{"compound": "tetragonal ordered K₀.₅Na₁.₅S", "space_group": "P4̄m2, #115", "method": "DFT-r2SCAN", "formation energy [eV/atom]": -1.2}
{"compound": "BaSr3Mg2SbAs3", "space_group": "Cm", "method": "DFT-PBEsol", "isotropic aggregate V_P [km s⁻¹]": 4.025, "transverse sound velocity v_t of the polycrystalline aggregate [km s⁻¹]": 2.312, "Θ_D (elastic) [K]": 245.1}
{"compound": "tetragonal MoSbZn", "space_group": "I4mm, #107", "method": "PET-OMAD-S (machine-learned potential)", "remark": "without LO-TO splitting", "highest Γ-point phonon frequency [cm-1]": 204}
{"compound": "triclinic ordered InSe₂.₅S₀.₅", "space_group": "P1, #1", "system": "uniaxially strained by -1% along [001]", "method": "HSE06+D3(BJ)", "average volume per atom [Å3/atom]": 26}